Calculated properties

AsLiRb2 [Cmcm, no. 63] by DFT (PBEsol) (remark: without LO-TO splitting) → maximum zone-center phonon frequency (no LO-TO splitting) 469 cm^-1
CuPbS3Y [Pnma, no. 62], Bi-for-Pb substitution, 1 in 8 by PBEsol0 (remark: doubtful) → theoretical largest gap near EF 1.263 eV
BiSe3Sn [P2_1/m, no. 11], (010) face, 4.0 Å film by WC → electron affinity χ 4.29 eV
rutile-type silica, (100) face, 6.3 Å film by DFT (PBEsol) → surface energy per unit area 1.29 J/m²; vs lab value: SiO2 (amorphous, fused silica): mean surface energy 0.3 J/m² (approximate, solid-vapour)
TlAuI6 [C2/m] by DFT (PBEsol) → electron effective mass 0.23 mₑ
Rb4IrO4 [I4/m], neutral O vacancy, 36-atom cell by hybrid DFT (HSE06) (remark: not the ground state) → theoretical energy of the lowest unoccupied state relative to the highest occupied state 0.412 eV, net spin magnetisation per cell 8 μB, highest spin magnetic moment among all atomic sites 1.435 μB
Ga2Al3N4P [I-4m2], As substituting for N (next to 4 Al), 25% As by DFT (r2SCAN) → cell parameter a 3.461 Å, cell parameter along the c axis 23.95 Å, average distance from the impurity site to the 4 nearest atoms 2.354 Å, volumetric strain based on volume per atom 17.44 %
PdRb2Se2 [Immm, no. 71], (100) face, 3.8 Å film by MACE-MPA-0 (machine-learned potential) → surface energy per unit area 0.47 J/m²
BaCdOS [P6_3mc, no. 186], (11-20) face, 4.2 Å film by DFT (PBEsol) → surface energy per unit area 0.52 J/m²
A15 trimolybdenum silicide, Rh-for-Si substitution, 1 in 8 by HSEsol → electronic DOS in a window of about ±0.4 eV centered on the Fermi energy 0.404 states/eV per atom
AuBa2Se [Pmmn, no. 59] by hybrid DFT (HSE06) → electronic DOS in a window of about ±0.2 eV centered on the Fermi energy 0.421 states/eV per atom
Pb4S5Sn [I4/m, no. 87], (100) face, 13.9 Å film by DFT (r2SCAN) → surface energy per unit area 0.31 J/m²
Mo2Ru3Ni [P-6m2], (11-20) surface, 8.2 Å film by hybrid DFT (HSE06) (remark: doubtful: it includes the strain energy of another functional's geometry) → surface energy per unit area 2.58 J/m²
KBS2 [R-3c], (10-11) surface, 10.7 Å film by DFT (PBEsol) → surface energy per unit area 0.17 J/m²
Zr3Pt2AuAl3 [P-62m], (10-10) surface, 11.8 Å film by DFT (PBEsol) → electronic DOS in a window of about ±0.2 eV centered on the Fermi energy 0.611 states/eV per atom
Bi2CuTi4 [I4/mcm, no. 140], (101) face, 8.7 Å film by HISS (remark: doubtful: it includes the strain energy of another functional's geometry) → surface energy per unit area 1.35 J/m²
Ga3La2Pt4Y [C222, no. 21], neutral Ga-on-Pt antisite defect (site 3 of 3), 30-atom cell by DFT (PBEsol) → electronic DOS in a window of about ±0.4 eV centered on the Fermi energy 0.643 states/eV per atom
AlAs2Ga3P2 [Pm, no. 6], neutral Ga vacancy (site 1 of 3), 32-atom cell, from the pure elements by DFT (PBEsol) → formation energy 4.18 eV
CaSiN2 (calcium silicon nitride) [I-42d, no. 122], (110) face, 9.2 Å film by vdW-DF3-opt1 → E_vac − E_VBM 4.63 eV
Bi2GaHf6 [P-62m, no. 189], (10-10) face, 6.6 Å film by HSE12s (remark: doubtful: it includes the strain energy of another functional's geometry) → surface energy per unit area 1.46 J/m²
K3Sb2 [C2/c] by MS0 → electronic DOS in a window of about ±0.4 eV centered on the Fermi energy 0.696 states/eV per atom
PbBrI [Pnma], (010) surface, 11.2 Å film by r²SCAN+rVV10 (remark: doubtful: it includes the strain energy of another functional's geometry) → surface energy per unit area 0.34 J/m²
Al4NbNi2Ta [Cm, no. 8], (010) face, 5.6 Å film by DFT (PBEsol) → electronic DOS in a window of about ±0.2 eV centered on the Fermi energy 0.820 states/eV per atom
SrAg5Se4 [Immm], (100) surface, 8.4 Å film by DFT (r2SCAN) → electron affinity χ 4.15 eV